PBE+D4 run on AsCa4Cd4Cl4P3 (P-6m2, #187) finished: energy of mixing from CdCaAsCl and CdCaPCl in the P-6m2 structure = -0.067 meV/atom
PBE+D4 run on As3Ca4Cd4Cl4P (P-6m2, #187) finished: energy of mixing from CdCaAsCl and CdCaPCl in the P-6m2 structure = -0.173 meV/atom